{"formula": "GaN (wurtzite), Ca content 25% and Ti content 25% of cation sites", "case": "stress-free, one quasi-random Ga24Ca12Ti12N48 cell", "xc": "HSE06 hybrid DFT", "remark": "this method missed its lab check", "calculated band gap (counting any defect levels) [eV]": 2.76}
{"formula": "gas-phase reaction Ru(C6H6) + Si(OH)4 → RuH(OSi(OH)3)(C6H6)", "case": "second reactant: a molecular model of a silanol, in a model with no Si-H; surface modeled: silica", "xc": "ωB97M-V//ωB97X-D3(BJ) (ωB97X-V for some structures)", "remark": "not checked against measurements; another of the model's groups binds in the highest saddle, which may lie too low", "activation enthalpy at 298 K (from separated reactants, triplet path) [kJ/mol]": 29.9}
{"formula": "wurtzite GaN", "sg": "P63mc", "case": "vacancy of Ga, charge -1, spin 1, about Cs symmetry, nucleus: Ga with 4 N at 1.86 to 1.99 Å, 3.32 Å from the atom with the most spin, mean of 2 alike", "xc": "r²SCAN on HSE06 geometries", "quadrupole coupling eQVzz/h of ⁶⁹Ga [MHz]": -26.5, "net spin on the atom (in its Voronoi cell) [electrons]": -0.002}
{"formula": "gas-phase dissociative electron attachment e⁻ + InH2(NHtBu) → InH(NHtBu) + H⁻", "xc": "CCSD(T)//ωB97X-D3(BJ)", "remark": "not checked against measurements", "thermochemical threshold energy at 0 K [eV]": 2.34}